DFT results

Crystal, Symmetry, Case, Method, Lowest optical phonon at the zone centre (negative if imaginary) [cm⁻¹]
η-AuSn4, "Ccce, No. 68", +1.6% uniaxial strain along [001], DFT-r2SCAN, 30.42
CuMoZn, "P4mm, No. 99", -, PET-OMAD-S (machine-learned potential), 70.68